Computed values

At the r2SCAN meta-GGA level, K2Li2SrP2 (space group R-3m, No. 166) ((0001)-plane biaxial strain: -3%) shows an E_strain of 7.581 meV per atom and a mean biaxial stress (tension positive) of -1.432 GPa. According to r2SCAN meta-GGA, La6ZrNbBi10 (space group P-31m, No. 162) has a formation energy per atom of -0.92 eV/atom. According to PET-OMat-S (machine-learned potential), CaMn2Sb2 (space group P-3m1, No. 164) ((0001)-plane biaxial strain: +2%) (remark: not the ground state; doubtful: it relaxed to a cell whose proportions differ from the given one's by over 8%) has an E_strain of 4.397 meV per atom and a mean biaxial stress (tension positive) of 1.364 GPa. According to PET-OMat-S (machine-learned potential), B6PAs3Sb2 (space group P3m1, No. 156) has a second-order elastic constant C44 of 95.17 GPa, a Voigt-Reuss-Hill Poisson ratio ν_VRH of 0.165, an empirically predicted hardness H_V of 15.51 GPa, a speed of sound (longitudinal, polycrystalline) of 7.024 km/s, a transverse wave speed c_T in a polycrystalline solid of 4.451 km/s and a Debye temperature (elastic) of 590.2 K. According to PBEsol+D3(BJ), Ga4Se3S (space group Cm, No. 8) has an electron effective mass of 0.14 mₑ. According to DFT-LDA, VTa5C6 (space group C2/m, No. 12) (lattice fixed to that of VZr5C6) has a DOS near E_F (about ±0.4 eV) of 0.461 states/eV per atom. At the rVV10 level, Ta4WSSe9 (space group R3m, No. 160) shows a V/N of 22.2 Å³/atom. According to HSEsol, BaAl2Sn2O8 (space group P-3) (remark: doubtful) has a hole conductivity effective mass (directional harmonic mean) of 7.169 mₑ.